r²SCAN+U+rVV10 predicts that sarcopside-type Ni3(PO4)2 [P21/c] has an incompressibility of 117 GPa.